Computed values

At the rev-vdW-DF2 level, an ordered monolayer of the phosphonic acid C10H6F17O3P (R-PO(OH)2 → RPO3* + H2, R = 1H,1H,2H,2H-perfluorodecyl) on Cu(100) (clean surface) (areal density 2.25 nm⁻², 1-molecule supercell) (remark: this kind of calculation missed its lab check; such changes were mostly too negative) shows a work function change upon coating of 1.41 eV.